Calculations on CdHgS2 (space group P3m1) (+1% uniaxial strain along [0001]) with DFT (PBEsol) yield a strain-induced change in total energy of 0.461 meV per atom and a longitudinal stress in uniaxial tension (+) or compression (−) of 0.665 GPa.

Calculations on tetragonal ordered AlP0.5As0.5 (space group P-4m2) (+2% uniaxial strain along [110], other dimensions held) with DFT (PBE) yield a strain-induced change in total energy of 3.083 meV per atom and a longitudinal stress in uniaxial tension (+) or compression (−) of 2.258 GPa.

Calculations on hexagonal AlC2Ti3 (space group P6_3/mmc) (+3% uniaxial strain along [0001]) with PET-MAD-S 1.6 (machine-learned potential) yield a strain-induced change in total energy of 9.487 meV per atom and a longitudinal stress in uniaxial tension (+) or compression (−) of 7.838 GPa.

Calculations on rhombohedral CoIr (space group R-3m) (+1% biaxial strain in the (0001) plane, other dimensions held) with MACE-MPA-0 (machine-learned potential) yield a strain-induced change in total energy of 6.028 meV per atom and an average of the two in-plane principal stresses (tension taken as positive) of 7.175 GPa.

Calculations on rhombohedral AgAl2Ni (space group R3m) (+3% biaxial strain in the (0001) plane, other dimensions held) with PW91 (remark: doubtful) yield a strain-induced change in total energy of 18.84 meV per atom.

With PET-MAD-S 1.6 (machine-learned potential), we obtain for trigonal N8VW7 (space group P3m1) (+1.5% uniaxial strain along [0001]) a strain-induced change in total energy of 3.268 meV per atom and a longitudinal stress in uniaxial tension (+) or compression (−) of 7.213 GPa.

Calculations on Ta4Mo2RuCo (space group R-3m) (+2% biaxial strain in the (0001) plane, other dimensions held) with MACE-MPA-0 (machine-learned potential) yield a strain-induced change in total energy of 23.27 meV per atom and an average of the two in-plane principal stresses (tension taken as positive) of 11.10 GPa.

Calculations on YLuAl2O6 (space group P-3m1) (+3.6% uniaxial strain along [0001], other dimensions held) with MACE-MPA-0+D3(BJ) (machine-learned potential) yield a strain-induced change in total energy of 12.48 meV per atom and a longitudinal stress in uniaxial tension (+) or compression (−) of 9.253 GPa.

Calculations on rhombohedral ordered Sn0.1Ge0.2Si0.7 (space group R3m) (+1.5% biaxial strain in the (0001) plane) with DFT (PBE) yield a strain-induced change in total energy of 5.286 meV per atom and an average of the two in-plane principal stresses (tension taken as positive) of 2.505 GPa.

Calculations on monoclinic Cl8ScTa (space group P2) (-1% biaxial strain in the (001) plane) with r²SCAN+rVV10 (remark: doubtful: it includes the strain energy of another functional's geometry) yield a strain-induced change in total energy of -0.040 meV per atom.

With PBE+D3(BJ), we obtain for monoclinic Ga4In4SSe7 (space group Pm) (+2.4% uniaxial strain along [010], other dimensions held) a strain-induced change in total energy of 3.245 meV per atom and a longitudinal stress in uniaxial tension (+) or compression (−) of 1.668 GPa.

With MACE-MPA-0+D3(BJ) (machine-learned potential), we obtain for rhombohedral BiNaO6Zr2 (space group R3) (+2% biaxial strain in the (10-10) plane, other dimensions held) a strain-induced change in total energy of 8.744 meV per atom and an average of the two in-plane principal stresses (tension taken as positive) of 4.773 GPa.

With DFT (PBEsol), we obtain for monoclinic ordered Sn0.2Ge0.4Si0.4 (space group Cm) (-2% biaxial strain in the (100) plane) a strain-induced change in total energy of 9.637 meV per atom and an average of the two in-plane principal stresses (tension taken as positive) of -3.245 GPa.

With PET-OMAD-S (machine-learned potential), we obtain for CoV2Se4 (space group C2/m) (+2% uniaxial strain along [100], other dimensions held) a strain-induced change in total energy of 3.578 meV per atom and a longitudinal stress in uniaxial tension (+) or compression (−) of 3.464 GPa.

With DFT (PBEsol), we obtain for β-tridymite O2Si (space group P6_3/mmc) (-2.4% biaxial strain in the (0001) plane) a strain-induced change in total energy of 18.19 meV per atom and an average of the two in-plane principal stresses (tension taken as positive) of -6.949 GPa.

Calculations on trigonal Pt2S6Sn (space group P-31m) (+1% biaxial strain in the (0001) plane) with SevenNet-l3i5+D3(BJ) (machine-learned potential) yield a strain-induced change in total energy of 1.718 meV per atom and an average of the two in-plane principal stresses (tension taken as positive) of 1.385 GPa.